Simulation summary

compound; system; theory; remark; result
gas-phase reaction Ir(iPr-amd)(C2H4)2 + NH3 → Ir(NH2)(C2H4)2 + HiPr-amd; iPr-amd: N,N'-diisopropylacetamidinato; transition-state theory on ωB97M(2)//PBE0-D3(BJ); "not checked against measurements; the saddle lies below the separated products; the barrier from the reactants' complex may be much higher"; "log10 of the pseudo-first-order rate coefficient (s⁻¹) at 200 °C under 100 Pa of the co-reactant -7.0; log10 of the pseudo-first-order rate coefficient (s⁻¹) at 300 °C under 100 Pa of the co-reactant -4.1; log10 of the pseudo-first-order rate coefficient (s⁻¹) at 400 °C under 100 Pa of the co-reactant -2.0"
a free-standing (110) film of 3 cation layers cut from rock salt (Fm-3m) MgO; bare; r2SCAN+rVV10; not checked against measurements; "surface excess stress parallel to the cell edge of length 2.96 Å (positive values indicate tension) -4.03 N/m; surface stress σ_s perpendicular to the 2.96 Å cell vector (negative if compressive) 7.73 N/m; surface shear stress magnitude along the 2.96 Å cell vector 0.00 N/m"
one Mo atom filling a single Ru vacancy 4.3 Å beneath the Al-terminated (100) facet of RuAl; -; BEEF-vdW on rescaled rev-vdW-DF2 geometries; the same calculation in rev-vdW-DF2 missed its lab check on pure metals; substitution energy of Mo for Ru relative to bulk Mo and bulk Ru 1.11 eV
gaseous GeCl2(PH3); name: dichloro(phosphine)germanium; CCSD(T)//ωB97X-D3(BJ); not checked against measurements; "IE_v 9.31 eV; adiabatic ionization energy (AIE) 8.63 eV; AEA to a weakly bound anionic complex of fragments 1.25 eV; vertical detachment energy of the anion (weakly bound fragments) 1.80 eV"